Simulation summary

OH on clean hexagonal La$_2$O$_3$(0001), coverage 0.83 × 10¹⁴ cm⁻², molecular state; r²SCAN+rVV10; net atoms-in-molecules (Bader) charge on the adsorbate -0.75 e; vacuum energy level shift on adsorption 0.02 eV; adsorbate magnetic moment, Hirshfeld spin analysis, magnitude 0.01 μ_B
SiCl$_4$ adsorbed on the amorphous Ta$_2$O$_5$ surface carrying 4.7 OH per square nanometre, coverage 0.79 × 10¹⁴ cm⁻², molecular state; r²SCAN+rVV10 (remark: one small patch, and a learned potential made the glass; the surface is metastable, as it has a lower form; at best metastable, as a reacted form is lower in r2SCAN+rVV10); net atoms-in-molecules (Bader) charge on the adsorbate 0.00 e; vacuum energy level shift on adsorption 0.10 eV
SiH on Si-terminated Mo$_5$Si$_3$(110); rev-vdW-DF2; net QTAIM charge on the adsorbate -0.05 e; adsorption-induced work function change at a coverage of one adsorbate per 1.01 nm² -0.17 eV; upper end of the adsorbate's harmonic vibrational spectrum 2100 cm⁻¹
HfCp2Cl2 adsorbed on β-Si3N4(0001) with 6.0 NH2 and 6.0 NH per nm², coverage 0.67 × 10¹⁴ cm⁻², molecular state; r²SCAN+rVV10; net atoms-in-molecules (Bader) charge on the adsorbate -0.02 e; vacuum energy level shift on adsorption 0.57 eV
B$_2$H$_6$ on fluorinated m-ZrO$_2$($\bar{1}$11), surface F density 18.0 × 10¹⁴ cm⁻², coverage 0.75 × 10¹⁴ cm⁻², molecular state; r²SCAN+rVV10 (remark: the surface is metastable, as it has a lower form); net atoms-in-molecules (Bader) charge on the adsorbate 0.06 e; vacuum energy level shift on adsorption -0.29 eV
pyridine adsorbed on bare NiSi(010), in the setting Pnma, whose b is the shortest axis, coverage 0.89 × 10¹⁴ cm⁻², molecular state; r²SCAN+rVV10 (remark: the thin slab distorts; the surface is metastable, as it has a lower form); net atoms-in-molecules (Bader) charge on the adsorbate -1.45 e; ΔΦ$_{ads}$ -0.85 eV
COH/TiN(100) with mixed N/Ti termination; rev-vdW-DF2; net QTAIM charge on the adsorbate -0.21 e; adsorption-induced work function change at a coverage of one adsorbate per 1.07 nm² -0.03 eV; upper end of the adsorbate's harmonic vibrational spectrum 3676 cm⁻¹
Co(EtCp) adsorbed on Si-terminated CoSi2(111); rev-vdW-DF2; net QTAIM charge on the adsorbate 0.18 e; adsorption-induced work function change at a coverage of one adsorbate per 1.12 nm² -1.16 eV; upper end of the adsorbate's harmonic vibrational spectrum 3146 cm⁻¹
BuNH2 adsorbed on Ru(0001), with a full layer of H in fcc hollows, coverage 0.99 × 10¹⁴ cm⁻², molecular state; r²SCAN+rVV10; net atoms-in-molecules (Bader) charge on the adsorbate 0.14 e; ΔΦ$_{ads}$ -1.06 eV
acetylacetone (enol) adsorbed on Si(111), with one Cl on each top Si atom, coverage 0.87 × 10¹⁴ cm⁻², molecular state; r²SCAN+rVV10; net atoms-in-molecules (Bader) charge on the adsorbate 0.01 e; vacuum energy level shift on adsorption -0.05 eV
CH$_2$N/Ni(111) adsorption system; rev-vdW-DF2; net QTAIM charge on the adsorbate -0.55 e; adsorption-induced work function change at a coverage of one adsorbate per 0.85 nm² -0.48 eV; upper end of the adsorbate's harmonic vibrational spectrum 3072 cm⁻¹
CH$_3$CH(CH)NC(CH$_3$)NCH(CH)CH$_3$/Co(0001) adsorption system; rev-vdW-DF2; net QTAIM charge on the adsorbate -1.38 e; adsorption-induced work function change at a coverage of one adsorbate per 1.33 nm² -1.25 eV; upper end of the adsorbate's harmonic vibrational spectrum 3077 cm⁻¹
N adatom on Mo(110) precovered with 10.7 F atoms per nm², 1.12 nm² surface supercell; rev-vdW-DF2 (remark: the layer rearranges into a higher form than its reference, and a lower one may exist; the layer has a lower arrangement that the search missed); net QTAIM charge on the adsorbate -1.15 e; work-function difference between the surface with and without the adsorbate 0.40 eV; upper end of the adsorbate's harmonic vibrational spectrum 586 cm⁻¹
B$_2$H$_6$ on Ir(111) bearing a (2×2) quarter layer of O at fcc sites, coverage 0.98 × 10¹⁴ cm⁻², molecular state; r²SCAN+rVV10 (remark: at best metastable, as a reacted form is lower in r2SCAN+rVV10); net atoms-in-molecules (Bader) charge on the adsorbate -0.02 e; ΔΦ$_{ads}$ -0.13 eV
SiH(NMe2)3 adsorbed on a free monolayer of MoS2, coverage 0.72 × 10¹⁴ cm⁻², molecular state; r²SCAN+rVV10; net atoms-in-molecules (Bader) charge on the adsorbate 0.02 e; vacuum energy level shift on adsorption -0.33 eV
H/α-MoO$_3$(010) (bare surface), adsorbate surface density 0.77 × 10¹⁸ m⁻²; r²SCAN+rVV10; net atoms-in-molecules (Bader) charge on the adsorbate 0.60 e; vacuum energy level shift on adsorption -0.02 eV; adsorbate magnetic moment, Hirshfeld spin analysis, magnitude 0.00 μ_B
GaCl$_3$ on the bare (111) surface of bixbyite In$_2$O$_3$, coverage 0.56 × 10¹⁴ cm⁻², molecular state; r²SCAN+rVV10; net atoms-in-molecules (Bader) charge on the adsorbate -0.11 e; vacuum energy level shift on adsorption 0.60 eV
SiHCH$_3$/t-MoSi$_2$(112) (Si-terminated); rev-vdW-DF2; net QTAIM charge on the adsorbate 0.23 e; adsorption-induced work function change at a coverage of one adsorbate per 1.24 nm² -0.14 eV; upper end of the adsorbate's harmonic vibrational spectrum 3016 cm⁻¹
AsH$_3$ adsorption complex on clean Cu(111), coverage 1.14 × 10¹⁴ cm⁻², molecular state; r²SCAN+rVV10; net atoms-in-molecules (Bader) charge on the adsorbate 0.14 e; ΔΦ$_{ads}$ -0.78 eV
Ti(CH3CH(CH3)O)(CH3C(CH3)O) adsorbed on Al-terminated γ-TiAl(110); rev-vdW-DF2; net QTAIM charge on the adsorbate -1.12 e; adsorption-induced work function change at a coverage of one adsorbate per 1.37 nm² -0.79 eV; upper end of the adsorbate's harmonic vibrational spectrum 3017 cm⁻¹
WF6 adsorbed on GaN(0001), with NH2 on three in four of the top Ga atoms and NH3 on the rest, coverage 0.95 per nm², intact; r²SCAN+rVV10 (remark: the gap nearly closes, so it's sensitive to the cell and method; the slab has an unscreened polarization field); net atoms-in-molecules (Bader) charge on the adsorbate -0.05 e; vacuum energy level shift on adsorption 0.11 eV
XeF$_2$ on α-cristobalite SiO$_2$(101) with 4.9 Si-CH$_3$/nm², coverage 0.61 × 10¹⁴ cm⁻², molecular state; r²SCAN+rVV10 (remark: at best metastable, as a reacted form is lower in r2SCAN+rVV10); net atoms-in-molecules (Bader) charge on the adsorbate -0.01 e; vacuum energy level shift on adsorption 0.05 eV
Al(CH$_3$)$_2$ on Al-terminated Al$_3$Ti(110); rev-vdW-DF2 (remark: some starts fell apart, so it may be short-lived); net QTAIM charge on the adsorbate -0.08 e; adsorption-induced work function change at a coverage of one adsorbate per 1.4 nm² 0.11 eV; upper end of the adsorbate's harmonic vibrational spectrum 2995 cm⁻¹
SiMe3(NEt2) adsorbed on Si0.5Ge0.5(100)-(2×1), with one H on each dimer atom, coverage 0.82 × 10¹⁴ cm⁻², molecular state; r²SCAN+rVV10 (remark: one random arrangement of the alloy); net atoms-in-molecules (Bader) charge on the adsorbate -0.01 e; vacuum energy level shift on adsorption -0.19 eV